Task: estimate the PET-MAD-S 1.6 (machine-learned potential) result for a neutral Hf antisite on the As site (Hf(As)) (site 2 of 2) in Ca₃Sc₂HfAs₆ [C2/m, monoclinic] (relative to the pure elements, supercell of 36 atoms).
Answer: E_f 2.53 eV

Q: What does r2SCAN+D3(BJ) give for AlGa₂S₃ [Cm, monoclinic]?
A: The mean interatomic distance between gallium and its 4 nearest neighbouring atoms is 2.370 Å and the mean interatomic distance between aluminum and its 4 nearest neighbouring atoms is 2.339 Å.

Q: What does PBEsol+DMFT give for Ni on the B site (Ni(B)) in w-BN [P6₃mc, hexagonal] (1 out of 36)?
A: The largest persistent d-electron local moment in the paramagnet is 2.149 μB and the largest instantaneous d-shell magnetic moment is 2.256 μB.

Q: What does WC give for Bi on the Te site (Bi(Te)) (site 1 of 3) in a sheet of V₂Te₃ (Bi doping level: 16.7%)?
A: The density of states within about 0.4 eV of the Fermi energy is 0.654 states/eV per atom.

Task: estimate the DFT-HSE06 result for a (101)-oriented SrRhGa surface [P4/nmm, tetragonal] (thickness t = 3.7 Å) (remark: doubtful: it includes the strain energy of another functional's geometry).
Answer: surface energy 0.91 J m-2

Task: estimate the DFT-PBEsol result for a neutral Te vacancy (site 1 of 2) in Sc4SbTe3 [I4/mmm] (32-atom cell).
Answer: density of states within about 0.4 eV of the Fermi energy 0.677 states/eV per atom

Q: What does DFT-r2SCAN give for the neutral S self-interstitial (Sᵢ) in Y₂SiS [I4₁/amd, tetragonal] (relative to the pure elements, supercell of 32 atoms)?
A: The E_f is 0.38 eV.

Q: What does BEEF-vdW give for Ba₂CuGa₃Ge₄ [P-4m2, tetragonal]?
A: The density of states within about 0.4 eV of the Fermi energy is 0.326 states/eV per atom.

Q: What does DFT-PBEsol give for LaYMo₂N₆ [Pm, monoclinic]?
A: The mixing enthalpy with respect to P21/m YMoN₃ and P21/m LaMoN₃ is 17.05 meV per atom.

Task: estimate the DFT-r2SCAN result for a (001)-oriented Ti₂Ni₃ surface [Cmcm, orthorhombic] (thickness t = 6.4 Å).
Answer: surface energy 2.02 J m-2

Task: estimate the DFT-HSE06 result for TiMo₂Al₈ [Cm, monoclinic].
Answer: density of states within about 0.4 eV of the Fermi energy 0.296 states/eV per atom

Q: What does DFT-r2SCAN give for the (11-20) surface of HfV3In2C2 [P3m1] (6.1 Å film)?
A: The surface energy is 2.14 J m-2.

Task: estimate the rev-vdW-DF2 result for a thin (001)-oriented layer of WPd₄ (thickness ≈ 8 Å, Ag substituted for the outermost Pd).
Answer: vacuum work function 4.72 eV

Task: estimate the PET-MAD-S 1.6 (machine-learned potential) result for Ti on the Hf site (Ti(Hf)) in HfRuGa₅ [P4/mmm, tetragonal] (1 out of 4).
Answer: ΔE_sub 0.23 eV

Task: estimate the DFT-HSE06 result for a (101)-oriented Nb₂Rh surface [I4/mcm, tetragonal] (thickness t = 10.0 Å).
Answer: calculated electronic band gap 0.00 eV

Task: estimate the r2SCAN+D3(BJ) result for ZrHf₂Se₆ [P-31m, trigonal].
Answer: incompressibility 35 GPa

Q: What does DFT (LDA) give for a neutral In vacancy (V(In)) (next to 11 In and 1 Sr) in SrIn₈ [I4/mmm, tetragonal] (supercell size: 27 atoms)?
A: The density of states within about 0.4 eV of the Fermi energy is 0.448 states/eV per atom.

Q: What does DFT-HSE06 give for Bi on the Sc site (Bi(Sc)) in MgScInS₄ [Imma, orthorhombic] (1 out of 4)?
A: The cell parameter a is 7.584 Å, the cell length b is 7.643 Å, the lattice parameter c is 10.77 Å, the mean distance between the dopant and its 6 nearest neighbours is 2.760 Å and the relative change in mean atomic volume is 2.369 %.

Task: estimate the DFT-PBEsol result for a (010)-oriented Y₂Rh₂Zn surface [Immm, orthorhombic] (thickness t = 5.8 Å).
Answer: surface energy 1.59 J m-2

Task: estimate the MS-PBEl result for a (110)-oriented D03 V₃Al surface (thickness t = 8.5 Å) (remark: doubtful: it includes the strain energy of another functional's geometry).
Answer: surface energy 2.39 J m-2

Q: What does DFT-r2SCAN give for Si on the Ga site (Si(Ga)) in ScZn₂Ga₂ [I4/mmm, tetragonal] (1 out of 10)?
A: The density of states within about 0.4 eV of the Fermi energy is 0.236 states/eV per atom.

Task: estimate the DFT-r2SCAN result for a neutral Sn antisite on the Ge site (Sn(Ge)) (site 7 of 9) in Sn₅Ge₉Si₂ [Cm, monoclinic] (supercell size: 48 atoms).
Answer: average displacement of first-nearest-neighbor atoms away from the defect site 0.130 Å and largest host-atom relaxation distance 0.132 Å

Task: estimate the DFT-PBEsol result for Cu₃BiS₄ [P-43m, cubic].
Answer: density of states within about 0.4 eV of the Fermi energy 0.583 states/eV per atom

Q: What does DFT (LDA) give for a (110)-oriented Ti₃V surface [Cmcm, orthorhombic] (thickness t = 10.8 Å)?
A: The density of states within about 0.2 eV of the Fermi energy is 1.461 states/eV per atom.